[r2SCAN+rVV10] Mn_3 adsorbed on pristine β-Si3N4(0001), lowest in energy among the heaped or upright isomers (remark: an atom lies within the surface; the surface is metastable, as it has a lower form): r_min(Mn-Mn) within the cluster = 2.76 Å, d_min to surface N = 1.96 Å, sum of the Bader charges of the cluster atoms = 2.65 e, net spin magnetization of the cluster by Hirshfeld partitioning = 4.3 Bohr magnetons, adhesion energy relative to the free cluster frozen in its supported geometry (positive = bound) = 9.03 eV
[r2SCAN+rVV10] cluster of 6 Mn atoms on Cu(100), lowest in energy among the heaped or upright isomers: r_min(Mn-Mn) within the cluster = 2.60 Å, d_min to surface Cu = 2.46 Å, sum of the Bader charges of the cluster atoms = 1.88 e, net spin magnetization of the cluster by Hirshfeld partitioning = 9.7 Bohr magnetons, adhesion energy relative to the free cluster frozen in its supported geometry (positive = bound) = 11.40 eV
[r2SCAN+rVV10] Mn_4 on Ru(0001)-(2×2)-O (0.25 ML, hcp sites), lowest in energy among the heaped or upright isomers (remark: the slab's magnetism may be an artefact): r_min(Mn-Mn) within the cluster = 2.56 Å, d_min to surface O = 1.94 Å, sum of the Bader charges of the cluster atoms = 1.87 e, net spin magnetization of the cluster by Hirshfeld partitioning = 0.5 Bohr magnetons, adhesion energy relative to the free cluster frozen in its supported geometry (positive = bound) = 8.43 eV
[r2SCAN+rVV10] 6-atom Mn cluster on the bare ZrN(100) surface, lowest in energy among the heaped or upright isomers: r_min(Mn-Mn) within the cluster = 2.52 Å, d_min to surface N = 1.97 Å, sum of the Bader charges of the cluster atoms = -0.23 e, net spin magnetization of the cluster by Hirshfeld partitioning = 7.2 Bohr magnetons, adhesion energy relative to the free cluster frozen in its supported geometry (positive = bound) = 9.61 eV